Computed values

## L10 AuCu in No. 123, Mn substituting for Cu, 1/16 substitution
DFT (r2SCAN) results
remark: doubtful
substitutional energy: -0.47 eV

## Hf2CSb in P63/mmc
PET-OMat-S (machine-learned potential) results
arithmetic mean of the Voigt and Reuss shear moduli: 72.22 GPa
E$_{VRH}$: 185.8 GPa
single-crystal elastic constant C11: 222.1 GPa
single-crystal elastic constant C12: 109.6 GPa
single-crystal elastic constant C13: 103.0 GPa
single-crystal elastic constant C33: 231.8 GPa

## Zr3TaCr8 in Cm, Mo substituting for Zr (next to 12 Cr, 3 Ta and 1 Zr), 1 in 9
DFT (PBEsol) results
density of states within about 0.4 eV of the Fermi energy: 0.817 states/eV per atom

## InAl3As3Sb in Amm2, neutral In-on-Sb antisite, 32-atom cell, from the pure elements
PET-OMat-S (machine-learned potential) results
energy of formation: 2.09 eV

## BaPbOsO6 in P312
DFT (r2SCAN) results
computed widest DOS gap near the Fermi level E$_{F}$: 0.620 eV
computed electronic gap between occupied and empty levels: 0.620 eV

## MnFe$_{2}$Co$_{3}$(100) surface in No. 65, 8.3 Å thick
DFT (PBEsol) results
density of states within about 0.2 eV of the Fermi energy: 1.193 states/eV per atom
spin polarisation near the Fermi level: -30.10 %
largest single-site spin moment (m$_{max}$): 3.748 μ_B

## CoPt$_{2}$Al$_{4}$ in No. 166, neutral Pt-site vacancy, 28-atom supercell, elemental reference states
DFT (r2SCAN) results
energy of formation: 3.74 eV

## Zr$_{3}$Ti$_{2}$TaN$_{6}$ in No. 12, O substituting for N (site 2 of 2), 1/18 substitution
DFT (r2SCAN) results
a-axis lattice constant: 5.441 Å
lattice constant b: 9.431 Å
unit-cell parameter c: 5.443 Å
mean dopant-site bond length (CN = 6): 2.327 Å
relative variation of the volume per atom: 0.240 %

## ordered Mg$_{0.5}$Cd$_{0.5}$S in No. 115
DFT (PBEsol) results
Debye characteristic temperature from elastic data: 262.5 K

## Hf$_{3}$AlC in No. 63
PET-OMat-S (machine-learned potential) results
Debye characteristic temperature from elastic data: 352.9 K

## In$_{3}$TiSn$_{2}$O$_{6}$ in No. 12
DFT (r2SCAN) results
density of states within about 0.4 eV of the Fermi energy: 0.170 states/eV per atom
arithmetic mean of the Voigt and Reuss shear moduli: 43.05 GPa
E$_{VRH}$: 115.4 GPa
largest single-site spin moment (m$_{max}$): 0.712 μ_B
enthalpy of mixing ΔH$_{mix}$ from the R$\bar{3}$m end members InSnO$_{2}$ and InTiO$_{2}$: -57.53 meV per atom
Poisson's ratio (Hill): 0.341

## GaBAs$_{2}$ in No. 156, neutral B-on-Ga antisite (site 1 of 3), 48-atom supercell, elemental reference states
PET-OMat-S (machine-learned potential) results
energy of formation: 0.49 eV